## a-GaZnO (Ga:Zn = 1:5), O atom (neighbours Zn at 1.94 Å (which has 3 O), Zn at 1.96 Å (4 O), Zn at 1.97 Å (4 O), Zn at 2.06 Å (4 O); 3.21 Å from the defect) at an O vacancy (charge +1; the missing O was bonded to 4 Zn; nearest metals Zn at 1.8 Å, Zn at 2.0 Å, Zn at 2.2 Å, Zn at 2.7 Å and Zn at 3.6 Å)
LAK on r2SCAN geometries results
remark: a learned potential made the glass; this form is never the stable one in HSE06
s contribution to the local spin moment in the PAW sphere: 0.004 electrons
l = 1 projected spin population in the atom's PAW augmentation sphere: 0.047 electrons

## Al(CH3CH(CH3)O)Cl adsorbed on Al-terminated γ-TiAl(110)
rev-vdW-DF2 results
closest Al(ads)–Ti(surf) contact: 2.62 Å
shortest aluminum-aluminum bond from adsorbate to surface: 2.75 Å
closest O(ads)–Al(surf) contact: 1.91 Å
d(C–C) in the adsorbate: 1.52 Å
Al–O bond distance in the adsorbate: 1.85 Å
C–O bond distance in the adsorbate: 1.47 Å

## wurtzite GaN with 33.3% In on the cation sublattice, (0001) monodomain film, in-plane biaxial strain -3%, a single quasi-random Ga32In16N48 configuration
DFT (LDA) results
remark: not checked against measurements
stiffness tensor element c11: 343 GPa
stiffness tensor element c12: 167 GPa
stiffness tensor element c13: 117 GPa
stiffness tensor element c33: 398 GPa
stiffness tensor element c44: 70 GPa

## Ga dangling bond (backed by three N) with added Cl near the interface of SiO2 on the polar faces of GaN, interface 1 (SiO2 on Ga-polar GaN(0001)), 0.7 Å into the GaN
DFT-HSE06 results
remark: one site in one model; the site was built around H, so may be tight; a lower structure may be missing; the passivant also bonds to other atoms; not checked against measurements
passivation reaction energy Er (products minus reactants) using Cl2 molecules as the reference, with the Fermi level halfway between the GaN band edges: -0.93 eV
passivation reaction energy (negative if exothermic) from HCl, releasing 1/2 H2 (Fermi level at mid-gap of GaN): 0.05 eV